Within DFT (PBEsol), a (110)-oriented surface of Cu3Zn [Pmmm, #47] (4.2 Å slab) is found to have an avg. NN distance r_NN of 2.499 Å, a film thickness t from the outermost nuclear positions of 2.357 Å and a closest atom–atom distance of 2.479 Å.

Within MACE-MPA-0 (machine-learned potential), Hf6NbVN8 [P2/m, #10] is found to have a polycrystalline transverse sound velocity of 3.117 km s⁻¹ and a θ_D from elastic constants of 462.5 K.

Within rigid-ion Morse (force field), MgZn3O4 [Cm, #8] is found to have an atomic volume of 11.7 Å³ per atom.

Al5P3As2 [Imm2, #44] was studied in PET-MAD-S 1.6 (machine-learned potential), where its Voigt–Reuss–Hill shear modulus equals 44.43 GPa, its Hill-averaged Young's modulus equals 111.1 GPa, its ν_H equals 0.250, its empirical Vickers hardness estimate equals 6.710 GPa, its longitudinal acoustic velocity (polycrystalline average) equals 6.751 km s⁻¹ and its polycrystalline transverse sound velocity equals 3.898 km s⁻¹.